Calculated properties

When C at an interstitial site (Cᵢ) in wurtzite AlN (#186) (trigonal C_3v center, charge q = +4) is calculated with PBEsol at r2SCAN's lattice, the average C–N bond length over 3 bonds to the defect C is 1.387 Å.